Computed values

BEEF-vdW gives N substituting for O in LaYSbO2 (I4mm) (1 in 10) (remark: doubtful: it includes the strain energy of another functional's geometry) an energy of substitution of 4.41 eV.

GGA-PBEsol gives an As dopant on an Au site (As_{Au}) in Ba2AuS3 (C2/m) (1/5 substitution) an energy of substitution of 0.33 eV.